Calculated properties

nickel aluminate (I41/amd) by TM -> density of states within about 0.4 eV of the Fermi energy 0.423 states/eV per atom, spin polarisation near the Fermi level -100 %, largest single-site spin moment (m_max) 1.624 μ_B
Mg2BaGe2(100) surface (I4/mmm), thickness t = 9.2 Å by r2SCAN+SOC (remark: doubtful) -> density of states within about 0.2 eV of the Fermi energy 0.263 states/eV per atom
Zn3Cu2Hf3 (P-62m), copper-site iron (Fe_{Cu}), 1-in-6 replacement by r2SCAN+rVV10 -> density of states within about 0.4 eV of the Fermi energy 0.664 states/eV per atom
PtIr9W2 (P4/mmm), neutral vacant iridium site (Va_{Ir}) (site 3 of 4), supercell size: 48 atoms, reference: pure elements by r²SCAN -> formation enthalpy 2.80 eV